Simulation summary

Task: estimate the r2SCAN result for hexagonal cadmium(II) selenide (P63mc) (wurtzite structure, in tension along [10-10], other stresses relaxed).
Answer: bond distance r_Cd–Se (bond with the largest elongation, ε_tensile = 21.2%) 3.062 Å and bond distance r_Cd–Se (bond with the largest elongation, ε_tensile = 22.5%) 3.587 Å